Simulation summary

| crystal | system | theory | remark | adsorption energy relative to that on the clean surface (positive = destabilized) [eV] |
|---|---|---|---|---|
| CH3CH2O adsorbed on Mo(110) precovered with 1.1 PhMe per nm² | 1.75 nm² cell | r²SCAN+rVV10//rev-vdW-DF2 | the same calculation in rev-vdW-DF2 missed its lab check on clean surfaces; the clean surface's cell may differ in width | 0.08 |
| (CH3)3CNH2 adsorbed on the Ru(0001) surface with 1.9 preadsorbed Cp ligands per nm² | lateral cell area: 1.59 nm² | optB88-vdW//rev-vdW-DF2 | the same calculation in rev-vdW-DF2 missed its lab check on clean surfaces; the clean surface's cell may differ in width | 0.33 |
| Rh(acac)(cod) adsorbed on Rh(111) precovered with 15.9 Zn per nm² | 1.57 nm² cell, acac: acetylacetonate, cod: 1,5-cyclooctadiene | RPBE//rev-vdW-DF2 | the same calculation in rev-vdW-DF2 missed its lab check on clean surfaces; it binds differently on the clean surface | 0.02 |